Calculated properties

[PBEsol] Sc2Ga3AlN6 in C2/m, (100) surface, 4.5 Å film: E_vac − E_VBM = 3.23 eV
[PBEsol] Fe₃Al (triiron aluminide) in No. 139, (100)-oriented surface, 6.0 Å thick layer: average nearest-neighbor distance = 2.407 Å, distance between the top and bottom atomic planes of the slab = 4.206 Å, min. internuclear distance = 2.359 Å
[HSEsol] orthorhombic gadolinium fluoride: max. atomic spin moment m_s = 6.944 μ_B
[PET-MAD-S 1.6 (machine-learned potential)] SnSi₄CGe₄ in No. 1: polycrystalline P-wave velocity = 6.098 km s⁻¹, polycrystalline shear wave velocity = 3.630 km s⁻¹, Debye temperature derived from elastic moduli = 443.1 K
[r2SCAN] Cu7Al6 in R-3m: unit-cell parameter a = 4.851 Å, c = 25.27 Å, theoretical density = 5.870 g/cm^3, average nearest-neighbor distance = 2.495 Å, min. internuclear distance = 2.413 Å
[rVV10] orthorhombic SiS2 in Ibam, I substituting for S, 1 in 24: computed maximum gap around the Fermi energy = 1.740 eV, computed E_LUMO − E_HOMO = 0.088 eV
[HSE03] Mo₃TiS₈ in No. 25: D(E) averaged from about 0.4 eV below to about 0.4 eV above E_F = 0.211 states/eV per atom
[HSE06] (110)-oriented Ag₂PdSc₃ surface in No. 123, 9.4 Å thick layer: work function = 3.48 eV
[HISS] (101)-oriented Ni₂SrSi₂ surface in No. 139, 11.2 Å thick layer: D(E) averaged from about 0.2 eV below to about 0.2 eV above E_F = 0.406 states/eV per atom
[PBEsol] Hf3TaAl2C2 in P3m1, neutral C interstitial, 32-atom cell: D(E) averaged from about 0.4 eV below to about 0.4 eV above E_F = 0.336 states/eV per atom
[SevenNet-l3i5 (machine-learned potential)] RuLaBa₂S₂O₄ in No. 139 (remark: not the ground state): highest Γ-point phonon frequency of the simulation cell = 595.1 1/cm
[PBEsol] Mn7FeB8 in Cm: theoretical density = 6.786 g/cm^3, average nearest-neighbor distance = 1.967 Å, unit-cell parameter a = 8.128 Å, b-axis lattice constant = 5.923 Å, c = 5.357 Å, β angle of the conventional unit cell = 90.01 deg
[PBEsol+DMFT] HfFe4Pd in F-43m: largest long-lived d-shell local moment in the paramagnetic state = 1.579 μ_B, largest instantaneous d-electron local moment = 2.269 μ_B
[MACE-MPA-0 (machine-learned potential)] Co2Cu5 in I4/mmm, (101) surface, 10.0 Å film: surface energy σ = 1.76 J/m^2
[LDA] Bi2Al4O9 in Pbam: computed maximum gap around the Fermi energy = 2.756 eV, computed E_LUMO − E_HOMO = 2.756 eV
[HSE06] δ-chromium, substitutional manganese impurity (14-fold site), 1/32 substitution: D(E) averaged from about 0.4 eV below to about 0.4 eV above E_F = 0.407 states/eV per atom